- BH<sub>2</sub> adsorbed on a (111) iridium surface already carrying 1.9 acetylacetonate groups per square nanometer, 1.61 nm² cell, acac: acetylacetonate: optB88-vdW//rev-vdW-DF2 (remark: the same calculation in rev-vdW-DF2 missed its lab check on clean surfaces; the clean surface's cell may differ in width) coverage-induced change in adsorption energy from the clean surface (positive if weaker) 0.09 eV
- RhH(PF3)4 adsorbed on Rh(111) precovered with 7.6 O per nm², 1.57 nm² cell: r2SCAN+rVV10//rev-vdW-DF2 (remark: the same calculation in rev-vdW-DF2 missed its lab check on clean surfaces; an adsorbed state may be short-lived; it may split as it lands; the layer has a lower arrangement that the search missed; the search may have missed a lower arrangement of the layer; the slab's lower magnetic state isn't used; it binds differently on the clean surface) coverage-induced change in adsorption energy from the clean surface (positive if weaker) 1.35 eV